Computed values

transition-state theory on rev-vdW-DF2//r²SCAN+rVV10 predicts that the reaction MoO2Cl2 → MoOCl2* + O* at a full inhibitor layer of butanal (bound by butanal → C4H7O* + ½ H2; 5.9 per nm²) on bare Mo(110) surface (1.54 nm² cell, gas at 10 Pa) (remark: not checked against measurements; from a constrained structure, not a true saddle; the adsorbed precursor is ionized, so this holds only at about one per cell; the rate leaves out the wait in a deeper state, so may be far too fast; the top may be a constrained point on the way into the layer; with estimated vibrations) has a log10 of the net turnover frequency in s⁻¹ at 250 °C, neglecting competing reactions of -9.3, a log10 of the net turnover frequency in s⁻¹ at 400 °C, neglecting competing reactions of -7.5 and a log10 of the net turnover frequency in s⁻¹ at 550 °C, neglecting competing reactions of -7.8.